Simulation summary

| Compound | System | Functional | min. Te–O bond length (ligand O) [Å] | Longest bond length from Te to the ligand's O [Å] | Te–O distance (terminal oxo) [Å] | Smallest Te–O bond length to a hydroxido ligand [Å] | Maximum Te–OH bond distance [Å] |
|---|---|---|---|---|---|---|---|
| aqueous [TeO(HO2)2(OH)3]⁻ | octahedral, singlet, ligand bound by 2 O, protonated at O ×2; ligand, in any protonation state: peroxide | B3LYP-D4/C-PCM with no outer waters | 2.074 | 2.081 | 1.865 | 1.982 | 1.988 |